Simulation summary

At the r²SCAN level, a dilute Al solute in FeSi2 (P4/mmm) shows a heat of solution of aluminum on the silicon sublattice of -0.38 eV, a ΔH_sol(Al on Si site) at saturation of -0.08 eV and a misfit volume of substitutional aluminum on the silicon sublattice of 2.7 Å³.